Calculated properties

phonons alone in r2SCAN, at 300 K run on Ca2Pt2Cd (Immm) finished: electron mean free path λ at 300 K (r2SCAN) = 14.9 nm